{"formula": "LuPu2O6", "sg": "No. 71", "xc": "r2SCAN+U", "states at the Fermi level per eV per atom of its element (Lu 5d)": 0.011, "states at the Fermi level per eV per atom of its element (Lu 4f)": 0.003, "states at the Fermi level per eV per atom of its element (Pu 6d)": 0.006, "states at the Fermi level per eV per atom of its element (Pu 5f)": 0.32, "states at the Fermi level per eV per atom of its element (O 2p)": 0.063}
{"formula": "CaNiRuGa2", "sg": "No. 119", "xc": "r2SCAN", "states at the Fermi level per eV per atom of its element (Ca 3d)": 0.14, "states at the Fermi level per eV per atom of its element (Ni 3d)": 0.18, "states at the Fermi level per eV per atom of its element (Ru 4d)": 0.32, "states at the Fermi level per eV per atom of its element (Ga 4s)": 0.016, "states at the Fermi level per eV per atom of its element (Ga 4p)": 0.26}